First-principles data

cubic RuAl (ruthenium aluminide) (space group #221), F-O complex (off-center substitutional F at the Ru site, interstitial O), structure type: CsCl, supercell size: 108 sites / RPBE on rescaled r²SCAN geometries (remark: not checked against measurements; may include binding to the vacancy beside F) / binding energy (of the most stable configuration found, positive if they attract) 1.196 eV
ruthenium (space group P6$_{3}$/mmc), interstitial carbon paired with off-centre substitutional fluorine on the ruthenium site, 96-site supercell, C–F distance 4.79 Å, no shared host neighbors, C coordinated by 6 Ru and F by 3 Ru / PBEsol on rescaled r²SCAN geometries (remark: not checked against measurements; may include binding to the vacancy beside F; the interaction reaches far, so further shells and periodic images may matter) / binding energy (positive if they attract) 0.169 eV